DFT results

* B$_2$P$_2$O$_7$F$_2$ (space group No. 5): r2SCAN average volume per atom 11.4 A^3/atom
* Cs$_2$TiS$_3$ (space group No. 107): r2SCAN average volume per atom 33.9 A^3/atom
* CuSn$_2$ (space group No. 140): r2SCAN average volume per atom 20.8 A^3/atom
* La6InGa (space group P4/mmm): PBEsol average volume per atom 29.5 A^3/atom